DFT results

α-quartz SiO2 [P3221], S on O's site next to a vacancy of Si, charge -1, spin 1/2, about C1 symmetry, nucleus: S with 1 O at 1.63 Å and 1 Si at 2.26 Å, part of the defect and with the most spin by PBEsol on HSE06 geometries (remark: this charge is never the stable one; the isotropic part lacks core polarization) → A_iso(³³S) 53.0 MHz, ³³S axial hyperfine coupling constant b (where A∥ = a + 2b) 60.4 MHz